Crystal; Symmetry; System; Method; Valence band maximum below the vacuum level [eV]
HgZn2S3; R3m; (11-20) surface, 5.8 Å film; HSE06; 6.6